Simulation summary

Ag3 Ca2 Ga1 (space group Cm, no. 8) by r2SCAN -> states at the Fermi level per eV per atom of its element (Ca 3d) 0.47, states at the Fermi level per eV per atom of its element (Ag 4d) 0.050, states at the Fermi level per eV per atom of its element (Ga 4s) 0.038, states at the Fermi level per eV per atom of its element (Ga 4p) 1.26
Ag1 Ga1 Sc1 (space group C2/m, no. 12) by r2SCAN -> states at the Fermi level per eV per atom of its element (Sc 3d) 0.79, states at the Fermi level per eV per atom of its element (Ag 4d) 0.064, states at the Fermi level per eV per atom of its element (Ga 4s) 0.016, states at the Fermi level per eV per atom of its element (Ga 4p) 0.36
Ga1 Ni3 Y2 (space group P6$_{3}$/mmc, no. 194) by r2SCAN -> states at the Fermi level per eV per atom of its element (Y 4d) 0.60, states at the Fermi level per eV per atom of its element (Ni 3d) 0.58, states at the Fermi level per eV per atom of its element (Ga 4s) 0.023, states at the Fermi level per eV per atom of its element (Ga 4p) 0.72
Ba1 Cu1 Ga2 Ir1 (space group P4/mmm, no. 123) by r2SCAN -> states at the Fermi level per eV per atom of its element (Ba 5d) 0.56, states at the Fermi level per eV per atom of its element (Ir 5d) 0.32, states at the Fermi level per eV per atom of its element (Cu 3d) 0.045, states at the Fermi level per eV per atom of its element (Ga 4s) 0.021, states at the Fermi level per eV per atom of its element (Ga 4p) 0.21
Pd4 Sr1 Y1 (space group F-43m, no. 216) by r2SCAN -> states at the Fermi level per eV per atom of its element (Sr 4d) 0.39, states at the Fermi level per eV per atom of its element (Y 4d) 0.77, states at the Fermi level per eV per atom of its element (Pd 4d) 0.30
Au2 Ca1 Ga6 (space group P4/mmm, no. 123) by r2SCAN -> states at the Fermi level per eV per atom of its element (Ca 3d) 0.33, states at the Fermi level per eV per atom of its element (Au 5d) 0.083, states at the Fermi level per eV per atom of its element (Ga 4s) 0.11, states at the Fermi level per eV per atom of its element (Ga 4p) 0.35
Au4 Ba1 In2 (space group I4/mmm, no. 139) by r2SCAN -> states at the Fermi level per eV per atom of its element (Ba 5d) 0.42, states at the Fermi level per eV per atom of its element (Au 5d) 0.064, states at the Fermi level per eV per atom of its element (In 5s) 0.065, states at the Fermi level per eV per atom of its element (In 5p) 0.39
Rh1 Y1 Zr1 (space group Pmmn, no. 59) by r2SCAN -> states at the Fermi level per eV per atom of its element (Y 4d) 0.63, states at the Fermi level per eV per atom of its element (Zr 4d) 0.85, states at the Fermi level per eV per atom of its element (Rh 4d) 0.32